Simulation summary

[r2SCAN+rVV10] Sn2SeS (R3m), (01-15) surface: surface energy = 0.35 J/m2